First-principles data

Formula  Space group  Method  Remark  Formation energy from the elements [eV atom⁻¹]  experiment
Ni2P  P42/mnm  OFR2  doubtful: it includes the strain energy of another functional's geometry  -0.1  Ni2P (P-62m): formation enthalpy -44.17 kcal/mol (298 K)
Pb2VO4  I4/mmm  DFT-PBEsol  -  -1.7  -
K2CuAgHf2S6  Amm2  DFT-PBEsol  -  -1.3  -
CuGe2As3  Cc  SOGGA  -  0.0  -
CoInNi4  Pm  DFT-HSE06  doubtful: it includes the strain energy of another functional's geometry  0.0  -
Ir4Sb4SeS3  R3  rSCAN  doubtful: it includes the strain energy of another functional's geometry  -0.6  -
FeGeOS  P4/nmm  r²SCAN+rVV10  -  -0.7  -
Ti2NbVSi4  Pmmm  SCAN  doubtful: it includes the strain energy of another functional's geometry  -0.4  -